Calculated properties

Ga2ZnSiAs4 (space group I-42m), free holes by r2SCAN + SOC → thermoelectric power (TEP) at 900 K with doping of 1e+18 per cubic centimetre 637 μV/K, thermoelectric power (TEP) at 900 K with doping of 1e+19 per cubic centimetre 442 μV/K, thermoelectric power (TEP) at 900 K with doping of 1e+20 per cubic centimetre 256 μV/K, thermoelectric power (TEP) at 900 K with doping of 1e+21 per cubic centimetre 112 μV/K